compound; symmetry; functional; result
SbTiY; #139; DFT-r2SCAN; "Y 4d PDOS per atom integrated over occupied states 2.3; normalized first moment of the occupied Y 4d projected density of states about E_F -1.97 eV; Ti 3d PDOS per atom integrated over occupied states 2.9; normalized first moment of the occupied Ti 3d projected density of states about E_F -1.15 eV; Sb 5s PDOS per atom integrated over occupied states 1.5; normalized first moment of the occupied Sb 5s projected density of states about E_F -10.01 eV"
Br₁₂Pb₅Sn; #12; r²SCAN+rVV10; "electric field gradient V_zz at Sn 2.28 ×10²¹ V/m²; tin electric field gradient (EFG) asymmetry parameter 0.00"